Computed values

formula; case; functional; remark; result
an isolated pair of neutral Na and Mg atoms; lowest electronic state found, the interaction energy over the bare nuclei's repulsion; scalar-relativistic r²SCAN; not checked against measurements; "screening function (0.1 Å apart) 0.522; screening function (0.125 Å apart) 0.459; screening function (0.15 Å apart) 0.407; screening function (0.2 Å apart) 0.327; screening function (0.25 Å apart) 0.261; screening function (0.3 Å apart) 0.208"
isolated Se⁰–Re⁰ atom pair; lowest electronic state found, the interaction energy over the bare nuclei's repulsion; scalar-relativistic r²SCAN; "not checked against measurements; lacks spin-orbit coupling, which matters here"; "screening function (1.6 Å apart) 0.000399; screening function (1.8 Å apart) 3.41e-05; screening function (2 Å apart) -0.000152; screening function (2.2 Å apart) -0.000228"
an isolated pair of neutral Ti and Re atoms; lowest electronic state found, the interaction energy over the bare nuclei's repulsion; scalar-relativistic r²SCAN; not checked against measurements; "screening function (0.3 Å apart) 0.117; screening function (0.35 Å apart) 0.0910; screening function (0.4 Å apart) 0.0710; screening function (0.45 Å apart) 0.0558; screening function (0.5 Å apart) 0.0444; screening function (0.6 Å apart) 0.0291"
an isolated pair of neutral Pb and Bi atoms; lowest electronic state found, the interaction energy over the bare nuclei's repulsion; scalar-relativistic r²SCAN; not checked against measurements; "screening function (0.45 Å apart) 0.0399; screening function (0.5 Å apart) 0.0312; screening function (0.6 Å apart) 0.0202; screening function (0.7 Å apart) 0.0137; screening function (0.8 Å apart) 0.00943; screening function (0.9 Å apart) 0.00661"
isolated Cd⁰–Ir⁰ atom pair; lowest electronic state found, the interaction energy over the bare nuclei's repulsion; scalar-relativistic r²SCAN; not checked against measurements; "screening function (0.4 Å apart) 0.0615; screening function (0.45 Å apart) 0.0479; screening function (0.5 Å apart) 0.0380; screening function (0.6 Å apart) 0.0250; screening function (0.7 Å apart) 0.0167; screening function (0.8 Å apart) 0.0112"
isolated Ne⁰–La⁰ atom pair; lowest electronic state found, the interaction energy over the bare nuclei's repulsion; scalar-relativistic r²SCAN; "not checked against measurements; r2SCAN's free La atom has a configuration that isn't the lowest in CCSD(T)"; "screening function (2.6 Å apart) 6.45e-05; screening function (2.8 Å apart) 3.67e-05; screening function (3 Å apart) 2.25e-05"
an isolated pair of neutral Li and Ga atoms; lowest electronic state found, the interaction energy over the bare nuclei's repulsion; scalar-relativistic r²SCAN; not checked against measurements; "screening function (1.3 Å apart) 0.00631; screening function (1.4 Å apart) 0.00469; screening function (1.5 Å apart) 0.00340; screening function (1.6 Å apart) 0.00237; screening function (1.8 Å apart) 0.000926; screening function (2 Å apart) -0.000212"
an isolated pair of neutral Li and Br atoms; lowest electronic state found, the interaction energy over the bare nuclei's repulsion; scalar-relativistic r²SCAN; not checked against measurements; "screening function (1.4 Å apart) 0.00242; screening function (1.5 Å apart) 0.000114; screening function (1.6 Å apart) -0.00170; screening function (1.8 Å apart) -0.00418"
an isolated pair of neutral Sn and Bi atoms; lowest electronic state found, the interaction energy over the bare nuclei's repulsion; scalar-relativistic r²SCAN; "not checked against measurements; lacks spin-orbit coupling, which matters here"; "screening function (2 Å apart) 0.000103; screening function (2.2 Å apart) -1.19e-05; screening function (2.4 Å apart) -6.52e-05"
isolated Mn⁰–Pb⁰ atom pair; lowest electronic state found, the interaction energy over the bare nuclei's repulsion; scalar-relativistic r²SCAN; not checked against measurements; "screening function (0.35 Å apart) 0.0881; screening function (0.4 Å apart) 0.0687; screening function (0.45 Å apart) 0.0546; screening function (0.5 Å apart) 0.0441; screening function (0.6 Å apart) 0.0287; screening function (0.7 Å apart) 0.0188"
an isolated pair of neutral C and Mg atoms; lowest electronic state found, the interaction energy over the bare nuclei's repulsion; scalar-relativistic r²SCAN; not checked against measurements; "screening function (0.07 Å apart) 0.635; screening function (0.1 Å apart) 0.540; screening function (0.125 Å apart) 0.474; screening function (0.15 Å apart) 0.419; screening function (0.2 Å apart) 0.338; screening function (0.25 Å apart) 0.281"
isolated Si⁰–Sb⁰ atom pair; lowest electronic state found, the interaction energy over the bare nuclei's repulsion; scalar-relativistic r²SCAN; "not checked against measurements; the basis may hold a barely bound electron too tightly"; screening function (0.4 Å apart) 0.0971
an isolated pair of neutral Mn and Tl atoms; lowest electronic state found, the interaction energy over the bare nuclei's repulsion; scalar-relativistic r²SCAN; "not checked against measurements; lacks spin-orbit coupling, which matters here"; "screening function (1 Å apart) 0.00625; screening function (1.1 Å apart) 0.00453; screening function (1.2 Å apart) 0.00330; screening function (1.3 Å apart) 0.00241; screening function (1.4 Å apart) 0.00174; screening function (1.5 Å apart) 0.00124"
isolated Cu⁰–Hg⁰ atom pair; lowest electronic state found, the interaction energy over the bare nuclei's repulsion; scalar-relativistic r²SCAN; not checked against measurements; "screening function (0.8 Å apart) 0.0115; screening function (0.9 Å apart) 0.00797; screening function (1 Å apart) 0.00558; screening function (1.1 Å apart) 0.00393; screening function (1.2 Å apart) 0.00275; screening function (1.3 Å apart) 0.00191"
isolated Ti⁰–Nb⁰ atom pair; lowest electronic state found, the interaction energy over the bare nuclei's repulsion; scalar-relativistic r²SCAN; not checked against measurements; "screening function (0.6 Å apart) 0.0406; screening function (0.7 Å apart) 0.0281; screening function (0.8 Å apart) 0.0187"
isolated S⁰–Sc⁰ atom pair; lowest electronic state found, the interaction energy over the bare nuclei's repulsion; scalar-relativistic r²SCAN; not checked against measurements; "screening function (1 Å apart) 0.0153; screening function (1.1 Å apart) 0.0107; screening function (1.2 Å apart) 0.00755; screening function (1.3 Å apart) 0.00524; screening function (1.4 Å apart) 0.00328; screening function (1.5 Å apart) 0.00167"
isolated B⁰–S⁰ atom pair; lowest electronic state found, the interaction energy over the bare nuclei's repulsion; scalar-relativistic r²SCAN; not checked against measurements; "screening function (0.3 Å apart) 0.229; screening function (0.35 Å apart) 0.187; screening function (0.4 Å apart) 0.152; screening function (0.45 Å apart) 0.125; screening function (0.5 Å apart) 0.103; screening function (0.6 Å apart) 0.0739"
an isolated pair of neutral C and Pb atoms; lowest electronic state found, the interaction energy over the bare nuclei's repulsion; scalar-relativistic r²SCAN; "not checked against measurements; lacks spin-orbit coupling, which matters here"; "screening function (0.8 Å apart) 0.0179; screening function (0.9 Å apart) 0.0124; screening function (1 Å apart) 0.00855; screening function (1.1 Å apart) 0.00583; screening function (1.2 Å apart) 0.00386; screening function (1.3 Å apart) 0.00243"
isolated Sc⁰–Hg⁰ atom pair; lowest electronic state found, the interaction energy over the bare nuclei's repulsion; scalar-relativistic r²SCAN; not checked against measurements; "screening function (0.3 Å apart) 0.118; screening function (0.35 Å apart) 0.0922; screening function (0.4 Å apart) 0.0725; screening function (0.45 Å apart) 0.0576; screening function (0.5 Å apart) 0.0465; screening function (0.6 Å apart) 0.0314"
isolated Ne⁰–Ge⁰ atom pair; lowest electronic state found, the interaction energy over the bare nuclei's repulsion; scalar-relativistic r²SCAN; not checked against measurements; "screening function (0.45 Å apart) 0.0855; screening function (0.5 Å apart) 0.0699; screening function (0.6 Å apart) 0.0485; screening function (0.7 Å apart) 0.0348; screening function (0.8 Å apart) 0.0239; screening function (0.9 Å apart) 0.0160"
isolated Mo⁰–Pb⁰ atom pair; lowest electronic state found, the interaction energy over the bare nuclei's repulsion; scalar-relativistic r²SCAN; not checked against measurements; "screening function (0.4 Å apart) 0.0633; screening function (0.45 Å apart) 0.0498; screening function (0.5 Å apart) 0.0397; screening function (0.6 Å apart) 0.0263; screening function (0.7 Å apart) 0.0180; screening function (0.8 Å apart) 0.0122"
an isolated pair of neutral Sc and Sb atoms; lowest electronic state found, the interaction energy over the bare nuclei's repulsion; scalar-relativistic r²SCAN; not checked against measurements; "screening function (0.25 Å apart) 0.178; screening function (0.3 Å apart) 0.139; screening function (0.35 Å apart) 0.109; screening function (0.4 Å apart) 0.0875; screening function (0.45 Å apart) 0.0715; screening function (0.5 Å apart) 0.0593"
an isolated pair of neutral B and Cr atoms; lowest electronic state found, the interaction energy over the bare nuclei's repulsion; scalar-relativistic r²SCAN; not checked against measurements; "screening function (0.35 Å apart) 0.151; screening function (0.4 Å apart) 0.123; screening function (0.45 Å apart) 0.102; screening function (0.5 Å apart) 0.0856; screening function (0.6 Å apart) 0.0582; screening function (0.7 Å apart) 0.0379"
isolated I⁰–Ir⁰ atom pair; lowest electronic state found, the interaction energy over the bare nuclei's repulsion; scalar-relativistic r²SCAN; not checked against measurements; "screening function (0.4 Å apart) 0.0593; screening function (0.45 Å apart) 0.0464; screening function (0.5 Å apart) 0.0371; screening function (0.6 Å apart) 0.0248; screening function (0.7 Å apart) 0.0167; screening function (0.8 Å apart) 0.0113"